DFT results

monoclinic Mn$_3$CoB$_4$ in Pm, #6; r2SCAN; atomic volume: 8 Å³/atom
cubic Ti$_7$WN$_8$ in Fm-3m, #225; PBEsol; atomic volume: 9 Å³/atom